First-principles data

With GFN1-xTB (tight binding), we obtain for W3Se4STe (No. 8) (at 4 gigapascals) a computed bandgap of 0.73 eV.

With GGA-PBEsol, we obtain for MnFe3Ni8 (No. 69) a lattice parameter along the a axis of 4.943 Å, a length of lattice vector b of 6.986 Å, a cell parameter along the c axis of 14.94 Å, a crystallographic density D_x of 8.908 g/cm^3, a ⟨d_NN⟩ of 2.450 Å and a minimum first-shell distance around Mn of 2.472 Å.

Calculations on TiNb3Se8 (No. 164) with rev-vdW-DF2 yield a density of states within about 0.4 eV of the Fermi energy of 0.544 states/eV per atom.

With rev-vdW-DF2, we obtain for ordered SnS1.5Se0.5 (No. 12) (+1% equibiaxial strain in (001)) an E(ε) − E(0) of 1.048 meV atom⁻¹ and a mean in-plane stress (negative in compression) of 0.744 GPa.